Computed values

ordered Hf₀.₂₅Zr₀.₂₅Ti₀.₅N (space group I4/mmm); N12; density of states within about 0.2 eV of the Fermi level: 0.414 states/eV per atom
GaPSe₄ (space group P4̄2c); HLE17; mean electron mass: 1.22 electron masses